{"compound": "α-Cu3V2O8", "space_group": "P-1", "system": "Cl substituting for O (site 2 of 4), 1 in 16", "method": "HSE06 hybrid DFT", "remark": "doubtful", "net μ_spin per cell [μB]": 2.999, "largest atomic spin magnetic moment [μB]": 0.715}
{"compound": "Co-Ag-Al compound Co₂AgAl₄", "space_group": "R3m, no. 160", "system": "(112̄0)-oriented surface, thickness t = 7.0 Å", "method": "r2SCAN meta-GGA", "remark": "doubtful: it includes the strain energy of another functional's geometry", "surface energy per unit area [J m⁻²]": 1.36}
{"compound": "ZnSiN2", "space_group": "I-42d", "system": "Mg substituting for Zn, 1 in 10", "method": "r2SCAN meta-GGA", "length of lattice vector a [Å]": 4.452, "lattice constant c [Å]": 8.281, "⟨d⟩ from the doped site to its 4 NNs [Å]": 2.057, "ΔV/V (per-atom volumes) [%]": 0.307}
{"compound": "Fe-Co compound Fe₄Co₃", "space_group": "R3̄m, no. 166", "system": "(101̄1)-oriented surface, thickness t = 10.1 Å", "method": "HSE06 hybrid DFT", "net magnetization [μ_B/atom]": 2.56}
{"compound": "Ti₅Ge₃N", "space_group": "P6₃/mcm, no. 193", "system": "neutral vacancy on the nitrogen sublattice (VN), 36-atom supercell, referenced to the pure elements", "method": "HSE06 hybrid DFT", "remark": "doubtful: it includes the strain energy of another functional's geometry", "defect formation enthalpy ΔH_f [eV]": 2.62}
{"compound": "Ca3GaO", "space_group": "Pm-3m", "system": "In substituting for Ga, 1 in 8", "method": "HSE06 hybrid DFT", "mean density of states in a window of roughly ±0.4 eV centred on E_F [states/eV per atom]": 0.412}
{"compound": "Zr-Ta-Ir compound ZrTaIr₂", "space_group": "P4/mmm, no. 123", "system": "(110)-oriented surface, thickness t = 10.5 Å", "method": "HSE12s", "mean density of states in a window of roughly ±0.2 eV centred on E_F [states/eV per atom]": 0.774}
{"compound": "Ca2Pt3PdAl4", "space_group": "P-4m2", "system": "neutral Pt vacancy (5-fold site), 30-atom cell", "method": "HISS", "mean density of states in a window of roughly ±0.4 eV centred on E_F [states/eV per atom]": 0.369}
{"compound": "potassium gold cobalt oxide (K₂AuCoO₄)", "space_group": "Amm2, no. 38", "system": "(010)-oriented surface, thickness t = 8.8 Å", "method": "HISS", "calculated band-gap energy [eV]": 3.93}
{"compound": "strontium palladium nickel antimonide (SrPdNiSb₂)", "space_group": "P4/nmm, no. 129", "method": "DFT-LDA", "mean density of states in a window of roughly ±0.2 eV centred on E_F [states/eV per atom]": 0.529}
{"compound": "Nb-Ir compound NbIr₂", "space_group": "I4₁/amd, no. 141", "method": "DFT-LDA", "mean density of states in a window of roughly ±0.4 eV centred on E_F [states/eV per atom]": 0.620}
{"compound": "MoO₃-II", "system": "chromium substitutional on molybdenum (CrMo), site fraction 1/8", "method": "rVV10", "energy of substitution [eV]": 1.76}